Computed values

Q: What does transition-state theory on ωB97M-V//r2SCAN+rVV10 give for the reaction [C4H9S]* + HfCl4 → Cl* + [C4H9S]HfCl3 at a full inhibitor layer of butanethiol (bound by BuSH → C4H9S* + H*; 0.7 per nm²) on dried a-SiO2 with strained, exposed Si sites and 1.4 free OH/nm² (supercell area 1.45 nm², p_gas = 10 Pa) (remark: not checked against measurements; one patch of a glass that a learned potential made; the slab has a lower form; with estimated vibrations)?
A: The log10(r_net / s⁻¹) per site at 150 °C, competing reactions neglected is -7.8, the log10(r_net / s⁻¹) per site at 250 °C, competing reactions neglected is -6.0 and the log10(r_net / s⁻¹) per site at 350 °C, competing reactions neglected is -5.1.

Q: What does transition-state theory on rev-vdW-DF2//r2SCAN+rVV10 give for the reaction Ru(tmm)(CO)3 → C7H5O3Ru* + H* (by C-H scission; Ru(tmm)(CO)3 = tricarbonyl(trimethylenemethane)ruthenium) at a full inhibitor layer of ethanol (bound by EtOH → C2H5O* + ½ H2; 5.7 per nm²) on bare Ru(0001) (1.57 nm² cell, gas at 10 Pa) (remark: not checked against measurements; an unconfirmed saddle; assumes that the H is carried off; the inhibitors move aside, over an unknown barrier; with estimated vibrations)?
A: The log10(r_net / s⁻¹) per site at 150 °C, competing reactions neglected is -11.9, the log10(r_net / s⁻¹) per site at 250 °C, competing reactions neglected is -9.9 and the log10(r_net / s⁻¹) per site at 350 °C, competing reactions neglected is -8.5.

Task: estimate the transition-state theory on rev-vdW-DF2//r2SCAN+rVV10 result for the reaction Mo(CO)6 → Mo(CO)5* + CO* at a full inhibitor layer of butylamine (bound by BuNH2 → C4H10N* + ½ H2; 5.9 per nm²) on clean Mo(110) (supercell area 1.54 nm², p_gas = 10 Pa) (remark: not checked against measurements; from a constrained structure, not a true saddle; the final products' energy is unknown; the inhibitors move aside, over an unknown barrier; the top may be a constrained point on the way into the layer; with estimated vibrations).
Answer: log10(r_net / s⁻¹) per site at 150 °C, competing reactions neglected -42.9, log10(r_net / s⁻¹) per site at 250 °C, competing reactions neglected -35.3 and log10(r_net / s⁻¹) per site at 350 °C, competing reactions neglected -30.1

Q: What does transition-state theory on r2SCAN+rVV10 give for the reaction Hf(OiPr)4 → Hf(OiPr)3* + OiPr* (Hf(OiPr)4 = tetraisopropoxohafnium) on clean W(110) (supercell area 1.48 nm², p_gas = 10 Pa) (remark: this method missed its lab check on sticking probabilities; a lower path may exist; the product can fall back, so it assumes a further step that takes 1 s)?
A: The log10(r_net / s⁻¹) per site at 150 °C, competing reactions neglected is -1.4, the log10(r_net / s⁻¹) per site at 250 °C, competing reactions neglected is -1.0, the log10(r_net / s⁻¹) per site at 350 °C, competing reactions neglected is -0.8 and the log10(r_net / s⁻¹) per site at 450 °C, competing reactions neglected is -0.7.

Q: What does transition-state theory on ωB97M-V//r2SCAN+rVV10 give for the reaction Hf(NEtMe)4 → Hf(NEtMe)3* + NEtMe* (Hf(NEtMe)4 = tetrakis(ethylmethylamido)hafnium) on OH-terminated amorphous Ta2O5 (4.7 OH nm⁻²) (supercell area 1.27 nm², p_gas = 10 Pa) (remark: r2SCAN+rVV10 missed its lab check on sticking probabilities; crowded by its periodic images; one patch of a glass that a learned potential made; other bonds change too; the product can fall back, so it assumes a further step that takes 1 s; the slab has a lower form; with estimated vibrations)?
A: The log10(r_net / s⁻¹) per site at 150 °C, competing reactions neglected is -5.0, the log10(r_net / s⁻¹) per site at 250 °C, competing reactions neglected is -4.1, the log10(r_net / s⁻¹) per site at 350 °C, competing reactions neglected is -4.9 and the log10(r_net / s⁻¹) per site at 450 °C, competing reactions neglected is -6.7.

Q: What does transition-state theory on rev-vdW-DF2//r2SCAN+rVV10 give for the reaction N-H* + SnCl4 → N-SnCl3* + HCl on amorphous Si3N4 with 4.3 NH2 and 4.3 NH per nm² (1.16 nm² cell, gas at 10 Pa) (remark: this method missed its lab check on sticking probabilities; its edge-sharing tetrahedra may be unusually reactive; one patch of a glass that a learned potential made; the saddle may be that of another motion; the slab has a lower form)?
A: The log10(r_net / s⁻¹) per site at 150 °C, competing reactions neglected is 3.9, the log10(r_net / s⁻¹) per site at 250 °C, competing reactions neglected is 4.1, the log10(r_net / s⁻¹) per site at 350 °C, competing reactions neglected is 3.8 and the log10(r_net / s⁻¹) per site at 450 °C, competing reactions neglected is 3.5.

Q: What does transition-state theory on r2SCAN+rVV10 give for the reaction C2H3O2* + H2O → AcOH + OH* at a full inhibitor layer of acetic acid (bound by AcOH + OH* → C2H3O2* + H2O; 4.5 per nm²) on hydroxylated (-111) surface of monoclinic ZrO2, with 4.5 bridging OH groups per nm² (supercell area 1.33 nm², p_gas = 10 Pa) (remark: this method missed its lab check on layers' densities and losses; a higher saddle may lie on the way; the loss may only thin the layer; the saddle may be that of another motion)?
A: The log10(r_net / s⁻¹) per site at 150 °C, competing reactions neglected is -8.4, the log10(r_net / s⁻¹) per site at 250 °C, competing reactions neglected is -4.2, the log10(r_net / s⁻¹) per site at 350 °C, competing reactions neglected is -2.4 and the log10(r_net / s⁻¹) per site at 450 °C, competing reactions neglected is -1.3.

Task: estimate the transition-state theory on HSE06-D3(BJ)//r2SCAN+rVV10 result for the reaction [CH3S]* + Hf(NMe2)4 → NMe2* + [CH3S]Hf(NMe2)3 (Hf(NMe2)4 = tetrakis(dimethylamido)hafnium) at a full inhibitor layer of methanethiol (bound by MeSH + OH* → CH3S* + H2O; 3.3 per nm²) on amorphous HfO2 with 6.7 OH per nm² (1.19 nm² cell, gas at 10 Pa) (remark: not checked against measurements; from a constrained structure, not a true saddle; one patch of a glass that a learned potential made; the products lie above the transition state; the separated products may be too high; with estimated vibrations).
Answer: log10(r_net / s⁻¹) per site at 150 °C, competing reactions neglected -4.0, log10(r_net / s⁻¹) per site at 250 °C, competing reactions neglected -4.7 and log10(r_net / s⁻¹) per site at 350 °C, competing reactions neglected -5.2

Task: estimate the transition-state theory on optB88-vdW//r2SCAN+rVV10 result for the reaction MoCl5 → MoCl4* + Cl* at a full inhibitor layer of pyridine (bound by pyridine → C5H4N* + ½ H2; 4.5 per nm²) on bare TiN(100) slab (supercell area 1.78 nm², p_gas = 10 Pa) (remark: not checked against measurements; each molecule is taken to wait as the bound ion; from a constrained structure, not a true saddle; its electronic state is in doubt; the adsorbed precursor is ionized, so this holds only at about one per cell; the product can fall back, so it assumes a further step that takes 1 s; the top may be a constrained point on the way into the layer; with estimated vibrations).
Answer: log10(r_net / s⁻¹) per site at 250 °C, competing reactions neglected -1.4, log10(r_net / s⁻¹) per site at 400 °C, competing reactions neglected -1.5 and log10(r_net / s⁻¹) per site at 550 °C, competing reactions neglected -1.9

Q: What does transition-state theory on r2SCAN+rVV10 give for the reaction Ge2H6 → GeH3* + GeH3* on clean p(2×2)-reconstructed Si(100) surface with asymmetric dimers (supercell area 1.18 nm², p_gas = 10 Pa) (remark: this method missed its lab check on sticking probabilities; a lower path may exist; other bonds change too; with estimated vibrations)?
A: The log10(r_net / s⁻¹) per site at 150 °C, competing reactions neglected is 0.5, the log10(r_net / s⁻¹) per site at 250 °C, competing reactions neglected is 0.8, the log10(r_net / s⁻¹) per site at 350 °C, competing reactions neglected is 1.0 and the log10(r_net / s⁻¹) per site at 450 °C, competing reactions neglected is 1.2.

Q: What does transition-state theory on rev-vdW-DF2//r2SCAN+rVV10 give for the reaction O-H* + AlMe3 → O-AlMe2* + CH4 (AlMe3 = trimethylaluminium) at a full inhibitor layer of bis(dimethylamino)dimethylsilane (bound by SiMe2(NMe2)2 + H* → SiC4H12N* + C2H7N; 1.8 per nm²), less one molecule per cell, on OH-terminated amorphous Al2O3 (7.2 OH nm⁻²) (supercell area 1.11 nm², p_gas = 10 Pa) (remark: not checked against measurements; one patch of a glass that a learned potential made; the slab has a lower form; with estimated vibrations)?
A: The log10(r_net / s⁻¹) per site at 150 °C, competing reactions neglected is 4.1, the log10(r_net / s⁻¹) per site at 250 °C, competing reactions neglected is 4.4 and the log10(r_net / s⁻¹) per site at 350 °C, competing reactions neglected is 4.1.

Task: estimate the transition-state theory on optB88-vdW//r2SCAN+rVV10 result for the reaction Ru(EtCp)2 → C14H17Ru* + H* (by C-H scission; Ru(EtCp)2 = bis(ethylcyclopentadienyl)ruthenium) at a full inhibitor layer of acetylacetone (enol) (bound by Hacac → C5H7O2* + ½ H2; 2.7 per nm²) on clean Cu(111) (supercell area 1.48 nm², p_gas = 10 Pa) (remark: not checked against measurements; an unconfirmed saddle; assumes that the H is carried off; the inhibitors move aside, over an unknown barrier; with estimated vibrations).
Answer: log10(r_net / s⁻¹) per site at 150 °C, competing reactions neglected -12.2, log10(r_net / s⁻¹) per site at 250 °C, competing reactions neglected -10.0 and log10(r_net / s⁻¹) per site at 350 °C, competing reactions neglected -8.4

Task: estimate the transition-state theory on optB88-vdW//r2SCAN+rVV10 result for the reaction Hf(NO3)4 → Hf(NO3)3* + NO3* on OH-terminated amorphous TiO2 (4.1 OH nm⁻²) (supercell area 1.46 nm², p_gas = 10 Pa) (remark: r2SCAN+rVV10 missed its lab check on sticking probabilities; a lower path may exist; one patch of a glass that a learned potential made; the product can fall back, so it assumes a further step that takes 1 s).
Answer: log10(r_net / s⁻¹) per site at 150 °C, competing reactions neglected -0.5, log10(r_net / s⁻¹) per site at 250 °C, competing reactions neglected -1.1, log10(r_net / s⁻¹) per site at 350 °C, competing reactions neglected -3.5 and log10(r_net / s⁻¹) per site at 450 °C, competing reactions neglected -5.2